Ce2Pt6Ga (C2/m) | r2SCAN | density: 14.99 g/cm³ | energy above competing phases: 11 meV/atom | cohesive energy: 6.00 eV/atom | states at Fermi level: 0.89 per eV per atom
Ir4LaCsSi4 (P4/nmm, tetragonal) | r2SCAN | density: 9.10 g/cm³ | energy above competing phases: 39 meV/atom | cohesive energy: 5.99 eV/atom | states at Fermi level: 0.34 per eV per atom
Cu16SiB15NSe31 (P1, triclinic) | r²SCANh | density: 5.69 g/cm³ | energy above competing phases: 52 meV/atom
Hf5Sr4N9 (P21/m, monoclinic) | r2SCAN | density: 9.00 g/cm³ | energy above competing phases: 28 meV/atom | cohesive energy: 6.18 eV/atom | states at Fermi level: 0.11 per eV per atom
MoTaTe3I (Pmmn, orthorhombic) | r²SCAN+rVV10 | density: 8.19 g/cm³ | cohesive energy: 4.23 eV/atom
PdSc5Ge2 (Cmcm, orthorhombic) | revTPSS | density: 4.99 g/cm³ | states at Fermi level: 0.56 per eV per atom
Pt3W (Cm, monoclinic) | r2SCAN | density: 20.98 g/cm³ | energy above competing phases: 18 meV/atom | states at Fermi level: 0.54 per eV per atom
chalcopyrite copper gallium telluride | r²SCAN+rVV10 | density: 6.00 g/cm³ | energy above competing phases: -33 meV/atom | cohesive energy: 3.36 eV/atom [expt.: density = 5.99 g/cm³ (chalcopyrite), cohesive energy = 3.239 eV per atom (heat of atomization)]
Zr3AlGe2Te3 (Pmmn, orthorhombic) | r2SCAN | density: 6.97 g/cm³ | energy above competing phases: 34 meV/atom | cohesive energy: 4.76 eV/atom | states at Fermi level: 0.29 per eV per atom
ZrGeSi (Cmcm) | PBEsol | density: 6.24 g/cm³ | energy above competing phases: 13 meV/atom | states at Fermi level: 0.22 per eV per atom
titanium dioxide (C2/m, monoclinic) | PBEsol | density: 3.74 g/cm³ | energy above competing phases: 26 meV/atom [expt.: TiO2 (orthorhombic): density = 4170 kg/m³ (293 K)]
Ni6Ge3Sb (Amm2, orthorhombic) | r2SCAN | density: 8.76 g/cm³ | energy above competing phases: 6 meV/atom | cohesive energy: 4.47 eV/atom | states at Fermi level: 0.57 per eV per atom